Calculated properties

[r2SCAN+SOC] PrAgSn (P63mc), electrons as charge carriers (remark: The undoped crystal's own electrons and holes change the coefficient by 10 μV/K or more up to 10²¹ per cm³ at 300 K, up to 10²¹ at 600 K and up to 10²¹ at 900 K, and the second set's often at heavier doping and lower temperature too. Those values hang on the overlap, and on giving electrons and holes the same relaxation time. r2SCAN can close a real gap. In the DFT code and without spin-orbit coupling, HSE06 gives these bands no gap): Seebeck coefficient at 300 K (doping 1e+18 per cm³) = -21 μV/K, Seebeck coefficient at 300 K (doping 1e+19 per cm³) = -21 μV/K, Seebeck coefficient at 300 K (doping 1e+20 per cm³) = -22 μV/K, Seebeck coefficient at 300 K (doping 1e+21 per cm³) = -24 μV/K
[r2SCAN+SOC] HoAgSn (P63mc), electrons (remark: The undoped crystal's own electrons and holes change the coefficient by 10 μV/K or more up to 10²¹ per cm³ at 300 K, up to 10²¹ at 600 K and up to 10²¹ at 900 K, and the second set's often at heavier doping and lower temperature too. Those values hang on the overlap, and on giving electrons and holes the same relaxation time. r2SCAN can close a real gap. In the DFT code and without spin-orbit coupling, HSE06 gives these bands no gap): Seebeck coefficient at 300 K (doping 1e+18 per cm³) = -14 μV/K, Seebeck coefficient at 300 K (doping 1e+19 per cm³) = -14 μV/K, Seebeck coefficient at 300 K (doping 1e+20 per cm³) = -14 μV/K, Seebeck coefficient at 300 K (doping 1e+21 per cm³) = -13 μV/K
[r2SCAN+SOC] MgHg2Se2S (Cmc21), electrons as charge carriers (remark: The undoped crystal's own electrons and holes change the coefficient by 10 μV/K or more up to 10¹⁸ per cm³ at 900 K, and the second set's often at heavier doping and lower temperature too. Those values hang on the gap, and on giving electrons and holes the same relaxation time. r2SCAN usually makes a gap too narrow. HSE06 gives these bands a gap of 1.21 eV): Seebeck coefficient at 300 K (doping 1e+18 per cm³) = -214 μV/K, Seebeck coefficient at 300 K (doping 1e+19 per cm³) = -74 μV/K, Seebeck coefficient at 300 K (doping 1e+20 per cm³) = -23 μV/K
[HSE06+SOC] Bi(SO4)F (C2/m), electrons: Seebeck coefficient at 300 K (doping 1e+18 per cm³) = -574 μV/K, Seebeck coefficient at 300 K (doping 1e+19 per cm³) = -376 μV/K, Seebeck coefficient at 300 K (doping 1e+20 per cm³) = -189 μV/K, Seebeck coefficient at 300 K (doping 1e+21 per cm³) = -53 μV/K
[HSE06+SOC] Ca2ZrO4 (Pbam), electrons as charge carriers: Seebeck coefficient at 300 K (doping 1e+18 per cm³) = -506 μV/K, Seebeck coefficient at 300 K (doping 1e+19 per cm³) = -310 μV/K, Seebeck coefficient at 300 K (doping 1e+20 per cm³) = -138 μV/K, Seebeck coefficient at 300 K (doping 1e+21 per cm³) = -49 μV/K
[HSE06+SOC] Sr2CaV2O8 (R-3m), electrons as charge carriers: Seebeck coefficient at 300 K (doping 1e+18 per cm³) = -675 μV/K, Seebeck coefficient at 300 K (doping 1e+19 per cm³) = -477 μV/K, Seebeck coefficient at 300 K (doping 1e+20 per cm³) = -282 μV/K, Seebeck coefficient at 300 K (doping 1e+21 per cm³) = -109 μV/K
[HSE06+SOC] Y4Hf3O12 (P-1), hole-type charge carriers (remark: The holes are so heavy that they may hop rather than move in bands, which the calculation assumes): Seebeck coefficient at 300 K (doping 1e+18 per cm³) = 742 μV/K, Seebeck coefficient at 300 K (doping 1e+19 per cm³) = 543 μV/K, Seebeck coefficient at 300 K (doping 1e+20 per cm³) = 346 μV/K, Seebeck coefficient at 300 K (doping 1e+21 per cm³) = 155 μV/K
[r2SCAN+SOC] paracostibite (cobalt sulfoantimonide), hole-type charge carriers (remark: The undoped crystal's own electrons and holes change the coefficient by 10 μV/K or more up to 10¹⁹ per cm³ at 600 K and up to 10²⁰ at 900 K, and the second set's often at heavier doping and lower temperature too. Those values, of which some even have their sign reversed, hang on the gap, and on giving electrons and holes the same relaxation time. r2SCAN usually makes a gap too narrow. HSE06 gives these bands a gap of 1.32 eV): Seebeck coefficient at 300 K (doping 1e+18 per cm³) = 651 μV/K, Seebeck coefficient at 300 K (doping 1e+19 per cm³) = 453 μV/K, Seebeck coefficient at 300 K (doping 1e+20 per cm³) = 259 μV/K, Seebeck coefficient at 300 K (doping 1e+21 per cm³) = 98 μV/K